When Rb2KInBr4 (P2/m) is calculated with r2SCAN+rVV10, the field gradient Vzz (K) is 0.34 ×10²¹ V/m², the field gradient's asymmetry (K) is 0.03, the quadrupole coupling size (K) is 0.496 MHz, the highest NQR line (K) is 0.248 MHz, the field gradient Vzz (In) is 0.47 ×10²¹ V/m² and the field gradient's asymmetry (In) is 0.82.

When La2CuHfS5 (Cmc21) is calculated with DFT-r2SCAN, the field gradient Vzz (Cu) is 6.04 ×10²¹ V/m², the field gradient's asymmetry (Cu) is 0.12, the quadrupole coupling size (Cu) is 32.2 MHz, the highest NQR line (Cu) is 16.1 MHz, the field gradient Vzz (Hf) is -11.4 ×10²¹ V/m² and the field gradient's asymmetry (Hf) is 0.15.

When CaAsP (C2) is calculated with DFT-r2SCAN, the field gradient Vzz (As) is -28.8 ×10²¹ V/m², the field gradient's asymmetry (As) is 0.42, the quadrupole coupling size (As) is 216 MHz, the highest NQR line (As) is 111 MHz, the field gradient Vzz (P) is -10.8 ×10²¹ V/m² and the field gradient's asymmetry (P) is 0.57.

We ran DFT-r2SCAN on delafossite-type copper tantalum nitride and found that its field gradient Vzz (Cu) is -10.2 ×10²¹ V/m², its field gradient's asymmetry (Cu) is 0.00, its quadrupole coupling size (Cu) is 54.4 MHz, its highest NQR line (Cu) is 27.2 MHz, its field gradient Vzz (Ta) is 14.1 ×10²¹ V/m² and its field gradient's asymmetry (Ta) is 0.00.

When CsCuSc2S4 (Cmcm) is calculated with DFT-r2SCAN, the field gradient Vzz (Cs) is 6.35 ×10²¹ V/m², the field gradient's asymmetry (Cs) is 0.99, the quadrupole coupling size (Cs) is 0.526 MHz, the highest NQR line (Cs) is 0.101 MHz, the field gradient Vzz (Cu) is -3.19 ×10²¹ V/m² and the field gradient's asymmetry (Cu) is 0.47.

When RbAc2AgS4 (Cmcm) is calculated with r2SCAN+rVV10, the field gradient Vzz (Rb) is 1.21 ×10²¹ V/m², the field gradient's asymmetry (Rb) is 0.04, the quadrupole coupling size (Rb) is 3.91 MHz, the highest NQR line (Rb) is 1.95 MHz, the field gradient Vzz (Ag) is -2.54 ×10²¹ V/m² and the field gradient's asymmetry (Ag) is 0.70.

We ran DFT-r2SCAN on LaPtAuIn2 (P4/nmm) and found that its field gradient Vzz (La) is 7.96 ×10²¹ V/m², its field gradient's asymmetry (La) is 0.00, its quadrupole coupling size (La) is 39.7 MHz and its highest NQR line (La) is 8.50 MHz.

When Cs2HgOH (P2_1/m) is calculated with r2SCAN+rVV10, the field gradient Vzz (O) is 13.8 ×10²¹ V/m², the field gradient's asymmetry (O) is 0.02, the quadrupole coupling size (O) is 8.55 MHz, the highest NQR line (O) is 2.56 MHz, the field gradient Vzz (H) is 4.22 ×10²¹ V/m² and the field gradient's asymmetry (H) is 0.01.

We ran r2SCAN+rVV10 on CoAuTe4 (C2/m) and found that its field gradient Vzz (Co) is 1.53 ×10²¹ V/m², its field gradient's asymmetry (Co) is 0.47, its quadrupole coupling size (Co) is 15.5 MHz and its highest NQR line (Co) is 3.25 MHz.

We ran DFT-r2SCAN on La3CoSn (P-1) and found that its field gradient Vzz (Co) is 11.5 ×10²¹ V/m², its field gradient's asymmetry (Co) is 0.21, its quadrupole coupling size (Co) is 117 MHz, its highest NQR line (Co) is 25.0 MHz, its field gradient Vzz (Sn) is 6.10 ×10²¹ V/m² and its field gradient's asymmetry (Sn) is 0.84.

We ran DFT-r2SCAN on La4RuRh (P21/c) and found that its field gradient Vzz (Ru) is 2.51 ×10²¹ V/m², its field gradient's asymmetry (Ru) is 0.41, its quadrupole coupling size (Ru) is 28.0 MHz, its highest NQR line (Ru) is 8.14 MHz, its field gradient Vzz (Rh) is -4.31 ×10²¹ V/m² and its field gradient's asymmetry (Rh) is 0.61.

When Sr2Pt2Zn3 (C2/m) is calculated with DFT-r2SCAN, the field gradient Vzz (Sr) is -8.23 ×10²¹ V/m², the field gradient's asymmetry (Sr) is 0.40, the quadrupole coupling size (Sr) is 60.7 MHz and the highest NQR line (Sr) is 9.99 MHz.

We ran DFT-r2SCAN on HfTa3B4 (Pmm2) and found that its field gradient Vzz (Hf) is -5.72 ×10²¹ V/m², its field gradient's asymmetry (Hf) is 0.21, its quadrupole coupling size (Hf) is 466 MHz and its highest NQR line (Hf) is 99.4 MHz.

We ran DFT-r2SCAN on Y4Ag2InAl (R-3m) and found that its field gradient Vzz (Ag) is 0.28 ×10²¹ V/m², its field gradient's asymmetry (Ag) is 0.00, its field gradient Vzz (In) is 0.92 ×10²¹ V/m², its field gradient's asymmetry (In) is 0.00, its quadrupole coupling size (In) is 17.2 MHz and its highest NQR line (In) is 2.87 MHz.

We ran DFT-r2SCAN on Gd2OsIrP2O2 (P-4m2) and found that its field gradient Vzz (Gd) is 10.9 ×10²¹ V/m², its field gradient's asymmetry (Gd) is 0.11, its quadrupole coupling size (Gd) is 334 MHz, its highest NQR line (Gd) is 167 MHz, its field gradient Vzz (P) is -4.09 ×10²¹ V/m² and its field gradient's asymmetry (P) is 0.63.

When La2Au4AlGe3 (P-4m2) is calculated with DFT-r2SCAN, the field gradient Vzz (La) is 4.62 ×10²¹ V/m², the field gradient's asymmetry (La) is 0.95, the quadrupole coupling size (La) is 23.0 MHz, the highest NQR line (La) is 4.46 MHz, the field gradient Vzz (Al) is -2.34 ×10²¹ V/m² and the field gradient's asymmetry (Al) is 0.00.